First-principles data

| Crystal | Case | Method | Remark | Binding energy (positive if bound) relative to interstitial H 5.4 Å into the amorphous HfO2 (Fermi level at the VBM of monolayer MoS2) [eV] | Binding energy (positive if bound) relative to interstitial H 5.4 Å into the amorphous HfO2 (Fermi level at mid-gap of monolayer MoS2) [eV] | Binding energy (positive if bound) relative to interstitial H 5.4 Å into the amorphous HfO2 (Fermi level at the CBM of monolayer MoS2) [eV] |
|---|---|---|---|---|---|---|
| oxygen dangling bond (two hafnium neighbors) with added hydrogen close to the interface of amorphous HfO2 on single-layer MoS2 | 1.2 Å from interface 1 on the amorphous HfO2 side | HSE06+D3(BJ) | one site in one model; a lower structure may be missing; not checked against measurements | 0.20 | 0.63 | 0.63 |